Simulation summary

At the r²SCAN level, S on O's site in alpha-Al2O3 [R-3c] (neutral) shows a S displacement from the ideal lattice site of 0.12 Å.